DFT results

Compound, Space group, System, Theory, Remark, Result
Ta₄N₅, #87, diffusion of interstitial Ti, PBEsol on r2SCAN geometries, not checked against measurements, migration barrier (along [001]) 5.43 eV; upper bound on the migration barrier (in all three dimensions) 5.69 eV; solution energy at the highest saddle (against bulk Ti) 3.96 eV
diffusion of the pair of substitutional Ge and a vacancy on Al sites along the Σ5 (210)[001] symmetric tilt grain boundary in L12 Al3Sc, -, -, RPBE, not checked against measurements, "migration barrier (along [001]) 1.01 eV; migration barrier (along [1-20]) 1.01 eV; migration barrier in the easiest direction minus the bulk's -0.04 eV; migration barrier in the easiest direction minus the bulk's, plus the segregation energy -1.17 eV"
TiN, #225, "vacancy-mediated migration of Be, occupying the N lattice site, associated with a missing N atom", optB86b-vdW on r2SCAN geometries, not checked against measurements; activation energies built on it missed their lab check, migration barrier (in all three dimensions) 2.26 eV; top of the highest hop in which the guest moves (above the lowest guest-vacancy pair) 2.04 eV
MoSi₂, #139, "vacancy-mediated migration of Ca, occupying the Si lattice site, associated with a missing Si atom", PBEsol on r2SCAN geometries, not checked against measurements; activation energies built on it missed their lab check, migration barrier (within the (001) plane) 1.29 eV; upper bound on the migration barrier (in all three dimensions) 2.20 eV; top of the highest hop in which the guest moves (above the lowest guest-vacancy pair) 0.32 eV
W, #223, "vacancy-mediated migration of Re, occupying the W lattice site, associated with a missing W atom", optB86b-vdW on r2SCAN geometries, not checked against measurements, migration barrier (along [100]) 2.96 eV; upper bound on the migration barrier (in all three dimensions) 3.16 eV; top of the highest hop in which the guest moves (above the lowest guest-vacancy pair) 2.94 eV; solute-vacancy binding energy (positive if they attract) 0.06 eV
IrO₂, #136, "vacancy-mediated migration of Li, occupying the Ir lattice site, associated with a missing Ir atom", PBEsol on r2SCAN geometries, not checked against measurements; a structure wasn't relaxed in its final electronic state; activation energies built on it missed their lab check, migration barrier (along [001]) 4.35 eV; upper bound on the migration barrier (within the (110) plane) 4.56 eV; upper bound on the migration barrier (in all three dimensions) 5.13 eV
Ni₃Si, #221, diffusion of interstitial Ga, PBEsol on r2SCAN geometries, not checked against measurements, migration barrier (within the (010) plane) 0.92 eV; migration barrier (in all three dimensions) 1.38 eV; solution energy at the highest saddle (against bulk Ga) 4.39 eV
Ti3SiC2, P63/mmc, "K migration by the vacancy mechanism, on Si's site, paired with a vacancy of Si", DFT (r2SCAN), not checked against measurements; activation energies built on it missed their lab check, migration barrier (within the (001) plane) 0.84 eV; top of the highest hop in which the guest moves (above the lowest guest-vacancy pair) 0.54 eV
diffusion of the pair of substitutional Mg and a vacancy on Si sites in bulk C54 TiSi2, -, -, RPBE, not checked against measurements, migration barrier 1.01 eV